DFT results

Within r²SCAN, Y2Pt3 (C2/m) is found to have a calculated fundamental gap including spin–orbit effects of 0.00 eV. Within r²SCAN, Hf₂PdSi₂ (#71) is found to have an absorption cross section per particle volume (C_abs/V) for a small sphere immersed in water, 400 to 700 nm of 15 μm²/μm³ and an absorption cross section per particle volume (C_abs/V) for a small sphere immersed in water, 700 to 1350 nm of 6.6 μm²/μm³. Within r²SCAN+rVV10, Y4Te3 (I-43d) is found to have a calculated fundamental gap including spin–orbit effects of 0.00 eV. MgHgSn₂As₄ (#82) was studied in r²SCAN+rVV10, where its heat of formation equals -0.22 eV atom⁻¹.